First-principles data

ωB97M-V/C-PCM//B3LYP-D4 predicts that the aqueous cleavage of the Ga-O bond of Ga(OH)2(H2O)-OSn(OH)3 (a cluster model of an oxide of In, Ga, Zn or Sn, such as IGZO or ITO) by HF2⁻ (3 further explicit waters, etchant at 1 mol/L, a path on which the metal first binds the new group) (remark: this method missed its lab check; includes the metal's uptake of water; the metal may hold too few waters; forms with a further bridge, which can be much lower, were left out) has a Gibbs free energy of the first intermediate (bond intact, new non-water ligand on the metal) relative to the separated reactants at 25 °C of -104.7 kJ mol⁻¹, a G_rel of the second TS (H transfer and Ga–F bond formation, 25 °C, zero at the isolated reactants) of -101.2 kJ mol⁻¹, a Gibbs energy of the 2nd intermediate with respect to the infinitely separated reactants at 25 °C (bond retained, new group other than water coordinated to the metal) of -134.2 kJ mol⁻¹ and a G(TS3, Ga-O breaking) − ΣG(isolated reactants) at 25 °C of -95.1 kJ mol⁻¹.
ωB97M-V/C-PCM//B3LYP-D4 gives cleavage of the Si–As bond between SiF3 and AsH2 by HF2⁻ (aq), cluster model of arsenic-doped Si (3 added explicit waters, c(etchant) = 1 mol/L, along the associative path) (remark: this method missed its lab check) a Gibbs free energy of the first intermediate (adduct) relative to the separated reactants at 25 °C of -10.5 kJ mol⁻¹, a G_rel of the second TS (H transfer and Si–F bond formation, 25 °C, zero at the isolated reactants) of 7.0 kJ mol⁻¹, a free energy of intermediate 2 (an adduct) with respect to the isolated reactants at 25 °C of -3.3 kJ mol⁻¹, a relative Gibbs energy of transition state 3 (Si-As cleavage and 2 H transfers, separated reactants = 0, 25 °C) of 5.5 kJ mol⁻¹ and a ΔGPC relative to isolated reactants (T = 25 °C) of -121.2 kJ mol⁻¹.